With OFR2, we obtain for a (11-20)-oriented surface of Hg1 S3 Te2 Zn4 (R3m, No. 160) (8.1 Å thick layer) an ionization potential (IP) of 5.55 eV.
With HSE06, we obtain for a (11-20)-oriented surface of Rb1 Sb2 Tl1 Zn2 (P-3m1, No. 164) (6.8 Å thick layer) an ionization potential (IP) of 3.95 eV.